short-circuited metal-insulator-metal stack (metal: Pt(111), insulator: wurtzite Al0.67Sc0.33N(0001)), 8 cation planes thick, ordered alloy with zigzag chains of the rarer cation, fcc Pt strained to fit the film, abrupt single-domain model, with 1 N removed and 1 O added for each outermost cation at its top interface, at the top electrode by PBEsol with a finer k-mesh on r2SCAN+rVV10 geometries (remark: the same calculation in r2SCAN+rVV10 missed its lab check; a band edge is near the Fermi level in r2SCAN+rVV10, so carriers may spill into the film; includes any change in the interface's bonding) => n-type Schottky barrier for P away from the electrode relative to P toward it 1.71 eV